First-principles data

We ran rev-vdW-DF2 on substitutional I at the Ti site 3.1 Å below the Si/Ti-terminated TiSi(210) surface (axes b < c < a, I relaxes off the site) (remark: metastable, as a structure with a displaced host atom lies lower) and found that its height of I above the clean surface's top atoms is -2.35 Å, its displacement of I from the lattice site is 0.88 Å, its distance from I to the nearest Ti is 2.61 Å, its distance from I to the nearest Si is 2.66 Å, its Bader charge of I is -0.53 e and its largest displacement of a host atom is 1.05 Å.